| formula | case | theory | remark | I$_{IR}$ per cell (E ⊥ surface) [km/mol] |
|---|---|---|---|---|
| alpha-cristobalite SiO$_2$ (101) surface carrying 4.9 × 10¹⁴ single silanols/cm² | band of the bend of OH bonded to Si (mixed with the Si-O stretch of OH bonded to Si; the higher in wavenumber of 2 such; one mode per cell) at the reacting site after the step O-SiMe3* + ZrCl4 → O-ZrCl3* + SiMe3Cl (earlier: SiMe3(NMe2) binds at O-H and loses NMe2 as HNMe2), computational cell 1.6 nm² in area | rev-vdW-DF2 | not checked against measurements; the product may have lower forms | 35 |